initially bare Si-Co-Si-trilayer-terminated CoSi₂(111) after adsorption of 3.6 Cl per nm², 1.10 nm² surface cell / r²SCAN+rVV10 / work function: 5.57 eV / shift in work function (ΔΦ) caused by the surface modification: 0.24 eV
β-Si3N4(0001) with 6.0 NH2 and 6.0 NH per nm², etch step (*N)HfF3 + HF(g) + H2O(g) → *NH + HfF4(g) + H2O(g) (HF breaking the last Hf-N back bond, with H2O as the proton's relay; once the site has reacted with 2 HF; Hf in place of the reacting Si atom; the site also has a dative bond to *NH2), 1.50 nm² cell / transition-state theory on RPBE//r²SCAN+rVV10 (remark: r2SCAN+rVV10 missed its lab check on barriers; a higher saddle may lie on the way) / log base 10 of the per-second reaction rate constant of the adsorbed species at 25 °C: -8.5 / log base 10 of the per-second reaction rate constant of the adsorbed species at 250 °C: 0.3 / log base 10 of the per-second reaction rate constant of the adsorbed species at 600 °C: 5.0
bare monoclinic HfO2(001), Al atom (in C4H10Al; bonded to 2 C, and to 2 O of the surface) of reacted AlEt3 (split into C4H10Al (on Hf and O) and C2H5 (on Hf)), coverage 0.95 per nm² / r²SCAN ΔSCF on r²SCAN+rVV10 geometries (remark: not checked against measurements; the surface is metastable, as it has a lower form; other products may be lower) / Al 2p3/2 CLS (reference: Al coordinated to 3 C in a free Et3Al molecule): -0.37 eV / initial-state part of the Al 2p3/2 shift (relative to Al bonded to 3 C in gaseous AlEt3): 0.87 eV / final-state (screening) part of the Al 2p3/2 shift (relative to Al bonded to 3 C in gaseous AlEt3): -1.24 eV
α-alumina (R3̄c, #167), Mg–Y defect pair (MgAl–YAl), charge +1, spin 1, about C1 symmetry, nucleus: Mg with 5 O at 1.88 to 2.41 Å, part of the defect, 2.51 Å from the atom with the most spin / HSE06 (remark: the isotropic part lacks core polarization) / principal value of A(²⁵Mg) with the lowest magnitude: 2.05 MHz / ²⁵Mg A-tensor eigenvalue ranked second by absolute value: 2.32 MHz / largest-magnitude principal value of the ²⁵Mg hyperfine tensor: 2.37 MHz